{"compound": "CaAgTeF", "space_group": "P4/nmm", "system": "+1% uniaxial strain along [001]", "method": "AM05", "electron effective mass [m_0]": 0.21}